Calculated properties

The reaction [C2H3O2]* + MoO2Cl2 → Cl* + [C2H3O2]MoO2Cl* at a full inhibitor layer of acetic acid (bound by AcOH + OH* → C2H3O2* + H2O; 5.4 per nm²), less one molecule per cell, on amorphous Al$_{2}$O$_{3}$ with 7.2 OH per 100 Å² of surface (1.11 nm² surface unit cell) was studied in r2SCAN+rVV10 (remark: one patch of a glass that a learned potential made; the reference layer relaxed to a lower form; the slab has a lower form), where its atoms-in-molecules (AIM) charge of the reacting Al atom at the transition state equals 2.57 e, its atoms-in-molecules (AIM) charge of the reacting O atom at the transition state equals -1.19 e, its atoms-in-molecules (AIM) charge of the reacting Mo atom at the transition state equals 2.58 e and its atoms-in-molecules (AIM) charge of the reacting Cl atom at the transition state equals -0.83 e.
Within rev-vdW-DF2//r2SCAN+rVV10, the reaction Hf(hfac)* + 3 F* → Hf vacancy + HfF3(hfac)(g) at a top Hf atom (originally bonded to 5 F and 1 O) on amorphous HfO$_{2}$ with 6.7 F/nm² (surface unit cell of 1.19 nm²) (remark: not checked against measurements; a state may be metastable; one patch of a glass that a learned potential made; the surface is metastable, as it has a lower form) is found to have an energy change on desorption of the etch product of 3.60 eV.
Within optB88-vdW//rev-vdW-DF2, BH/Ir(111) (1.03 nm² surface supercell) is found to have an average formation energy per adsorbate with respect to BH$_{3}$ and H$_{2}$ gases, 15.5 adsorbates/nm² of -1.91 eV, an average formation energy per adsorbate with respect to BH$_{3}$ and H$_{2}$ gases, 17.4 adsorbates/nm² of -1.68 eV, an average formation energy per adsorbate with respect to BH$_{3}$ and H$_{2}$ gases, 21.3 adsorbates/nm² of -1.34 eV and an average formation energy per adsorbate with respect to BH$_{3}$ and H$_{2}$ gases, 23.3 adsorbates/nm² of -1.17 eV.
Within HSE, a Si vacancy near the interface of Si3N4 on Si(001) (2.5 Å into the Si from interface 2, at a site bonded to 4 Si) (remark: one site in one model) is found to have a net magnetic moment (spin only) in charge state -1 of 1 Bohr magnetons, a shortest Si···Si separation across the vacancy, charge state -1 of 2.50 Å and a max. Hirshfeld spin per atom (Si, q = -1) of 0.39 Bohr magnetons.
HF adsorbed on hydroxylated anatase TiO2(001), with 4.7 terminal OH per nm² (coverage 0.78 per nm², reacted: split into F (on Ti) and H (on O), 1 F-H bond opened) was studied in RPBE-D3//r2SCAN+rVV10 (remark: not checked against measurements; the real surface's reconstruction is left out; other products may be lower), where its reaction energy for chemisorption from the gas, with reaction at the surface (negative = exothermic) equals -0.76 eV.
An O atom (neighbours Ga at 1.80 Å (which has 4 O), Zn at 1.96 Å (5 O), In at 2.14 Å (5 O)) in amorphous In-Ga-Zn oxide (In:Ga:Zn = 1:3:6) (defect-free, quenched sample 2, 1 eV broadening, energy scale calibrated to ZnO's measured peak) was studied in r2SCAN with half a core hole (remark: such values missed their lab check; a learned potential made the glass), where its O K-edge XANES onset energy at σ = 0.25 Mb equals 531.87 eV, its normalized first moment of the O K-edge XAS spectrum over 528–548 eV equals 538.71 eV, its 1st peak energy in O K-XANES (of 2 peaks) equals 535.3 eV and its absorption peak position E$_{peak}$ at the O K edge (peak 2 of 2) equals 538.4 eV.
the gas-phase dissociation Si2H5Cl⁺ → Si2H5 + Cl⁺ (parent molecule: chlorodisilane) was studied in ωB97M-V//ωB97X-D3(BJ) (remark: not checked against measurements), where its ΔE of dissociation at 0 K equals 8.02 eV.
The reaction RuCp2 → C10H9Ru* + H* (by C-H scission, on the surface's metal atoms; RuCp2 = bis(cyclopentadienyl)ruthenium) at a full inhibitor layer of pyridine (bound by pyridine → C5H4N* + ½ H2; 4.5 per nm²) on pristine (100) surface of TiN (10 Pa gas pressure, 1.78 nm² cell) was studied in transition-state theory on optB88-vdW//r2SCAN+rVV10 (remark: not checked against measurements; from a constrained structure, not a true saddle; other bonds change too; the final products' energy is unknown; with estimated vibrations), where its log10 of the net rate per site in s⁻¹ at 150 °C, ignoring competing reactions equals -46.3, its log10 of the net rate per site in s⁻¹ at 250 °C, ignoring competing reactions equals -37.4 and its log10 of the net rate per site in s⁻¹ at 350 °C, ignoring competing reactions equals -31.3.
ScBr3 [R-3] was studied in RPBE//rev-vdW-DF2 (remark: not checked against measurements; has imaginary modes), where its harmonic ΔG of formation from Sc(s) + Br$_{2}$(g) at 200 °C and 1 bar Br$_{2}$ equals -1.413 eV per atom, its harmonic ΔG of formation from Sc(s) + Br$_{2}$(g) at 300 °C and 1 bar Br$_{2}$ equals -1.355 eV per atom and its harmonic ΔG of formation from Sc(s) + Br$_{2}$(g) at 400 °C and 1 bar Br$_{2}$ equals -1.297 eV per atom.
Within B2GP-PLYP-D3(BJ)//ωB97X-D3(BJ), the appearance of Cl⁺ from gaseous WHCl$_{3}$ under electron impact (co-products: WHCl$_{2}$ + 2 e⁻) (remark: not checked against measurements) is found to have a thermochemical reaction threshold ΔE(0 K) of 17.25 eV.
Within HSE06 (partly with r2SCAN force constants) + T-matrix and Boltzmann transport, titanium replacing carbon (Ti$_{\mathrm{C}}$) in beta-SiC (charge state +2, off-site Ti (interstitial–vacancy-like), free-carrier scattering neglected, defect concentration 1×10²⁰ cm⁻³) (remark: the same calculation in r2SCAN missed its lab check on dopants that give free carriers; the defect's scattering is probably a little low; from a small supercell, whose images affect the defect strongly) is found to have an average inverse phonon lifetime due to defects at 2 THz of 0.55 ns⁻¹, an average inverse phonon lifetime due to defects at 3 THz of 3.6 ns⁻¹, an average inverse phonon lifetime due to defects at 4 THz of 19 ns⁻¹, an average inverse phonon lifetime due to defects at 6 THz of 240 ns⁻¹, an average inverse phonon lifetime due to defects at 8 THz of 260 ns⁻¹ and an average inverse phonon lifetime due to defects at 12 THz of 210 ns⁻¹.
an intermediate in the mechanism of Ir(SiH$_{3}$)(CO)$_{3}$ + SiH$_{3}$Cl formation from IrCl(CO)$_{3}$ + Si$_{2}$H$_{6}$ by vapor-phase silylation (singlet, whose only reacting bonds are the old Ir-Cl and the new Ir-Si, off the path) was studied in ωB97X-D3(BJ), where its Si–Cl separation for the bond created by the reaction equals 3.26 Å and its Mayer bond order for the silicon–chlorine bond established in the course of the reaction equals 0.06.
Within r2SCAN+rVV10//rev-vdW-DF2, the elementary step CH$_{3}$N* + * → CH$_{2}$N* + H* on Rh(111) (remark: the same calculation in rev-vdW-DF2 missed its lab check; the slab's lower magnetic state isn't used) is found to have an activation energy (E$_{a}$) relative to the adsorbed reactant state of 0.84 eV.
Within PBE0-D3(BJ), the gas-phase reaction Ru(EtCp)Et(CO)2 → Ru(EtCp)H(CO)2 + C2H4 is found to have a magnitude of the imaginary frequency at the transition state of 487 cm^-1, a r‡(C···H), breaking of 1.737 Å, a r‡(Ru···C), breaking of 2.156 Å and an internuclear distance of the partially formed Ru-H bond in the activated complex of 1.636 Å.
The reaction Si-N + HCl → Si-Cl + H-N of one molecule with one Si-N bond in Si$_{3}$N$_{4}$ (amorphous) (one site picked for a low TS (d(Si–N) = 1.77 Å, CN(attacked Si) = 4 N, CN(leaving N) = 3 Si, ∠Si–N–Si = 108° and 123° to the bond), product) was studied in r2SCAN+rVV10 (remark: a learned potential made the glass; the molecule splits at another bond first; the attacked bond doesn't fully break), where its q$_{Bader}$(attacked Si) equals 3.06 e, its q$_{Bader}$(leaving N) equals -2.06 e, its net atomic charge of the molecule's Cl from Bader analysis equals -0.74 e and its Bader effective charge of the H atom that undergoes transfer equals 0.50 e.
gaseous HfF4(OH2) (name: aquatetrafluorohafnium) was studied in ωB97M-V without VV10//ωB97X-D3(BJ), where its permanent electric dipole moment equals 4.89 D.